Calculated properties

Formula, Space group, System, Theory, Result
MnHgSe2, R-3m, -, r2SCAN, density of states within about 0.2 eV of the Fermi level 0.116 states/eV per atom; spin polarisation near the Fermi level 92.76 %; largest spin moment on one atom 3.383 μB
BaGa₃Si, I4mm, -, rev-vdW-DF2, density of states within about 0.2 eV of the Fermi level 0.222 states/eV per atom
MgLu2IrO6, R-3, on the lattice of MgLu2CoO6, PBEsol, density of states within about 0.2 eV of the Fermi level 0.522 states/eV per atom; spin polarisation near the Fermi level -28.98 %; largest spin moment on one atom 0.268 μB
MgLa₃Y₂, P4/mmm, +0.75% uniaxial strain along [110], optB88-vdW, "density of states within about 0.2 eV of the Fermi level 1.459 states/eV per atom; energy relative to the unstrained cell 0.183 meV/atom; uniaxial stress, positive in tension 0.229 GPa"
Ag₄Al₃, Immm, +2% biaxial strain in the (001) plane, BEEF-vdW, "density of states within about 0.2 eV of the Fermi level 0.299 states/eV per atom; energy relative to the unstrained cell 5.817 meV/atom; mean in-plane stress, positive in tension 2.608 GPa"
ZrNi₆Al, P4/mmm, -, WC, density of states within about 0.2 eV of the Fermi level 0.732 states/eV per atom
WP₂ (tungsten diphosphide), Cmc2₁, -, rVV10, density of states within about 0.2 eV of the Fermi level 0.182 states/eV per atom
LaRu₂Ge₂, I4/mmm, on the lattice of LaCo2Ge2, r2SCAN, density of states within about 0.2 eV of the Fermi level 0.548 states/eV per atom